First-principles data

Calculations on a (110)-oriented surface of HfSi4Ti [F222] (4.3 Å thick) with DFT-PBEsol (remark: doubtful: the average over energy may be far from the value at the Fermi level itself, and can even change the other way) yield a D(E) averaged from about 0.2 eV below to about 0.2 eV above EF of 0.459 states/eV per atom.

Calculations on a (0001)-oriented surface of C40 tantalum disilicide [P6422] (8.7 Å thick) with revPBE yield a D(E) averaged from about 0.2 eV below to about 0.2 eV above EF of 0.735 states/eV per atom.

With DFT-PBEsol, we obtain for Al2Cu [P-3m1] a D(E) averaged from about 0.2 eV below to about 0.2 eV above EF of 0.230 states/eV per atom and a mean Fermi speed of 10.40 10⁵ m/s.

With DFT-PBEsol, we obtain for the (010) surface of PtGe2 [Pnnm] (9.3 Å film) a D(E) averaged from about 0.2 eV below to about 0.2 eV above EF of 0.607 states/eV per atom.

With DFT-PBEsol, we obtain for a (110)-oriented surface of As2Ga2ScTa [F222] (6.6 Å thick) a D(E) averaged from about 0.2 eV below to about 0.2 eV above EF of 0.373 states/eV per atom.

Calculations on a (110)-oriented surface of LiZn [Pm-3m] (10.7 Å thick) with PBE+D3(BJ) yield a D(E) averaged from about 0.2 eV below to about 0.2 eV above EF of 0.375 states/eV per atom.

With DFT-r2SCAN, we obtain for 1T-cobalt ditelluride a D(E) averaged from about 0.2 eV below to about 0.2 eV above EF of 0.459 states/eV per atom and a mean Fermi speed of 6.130 10⁵ m/s.

Calculations on LaNiSi2 [Cmcm] with r2SCAN+rVV10 yield a D(E) averaged from about 0.2 eV below to about 0.2 eV above EF of 0.411 states/eV per atom.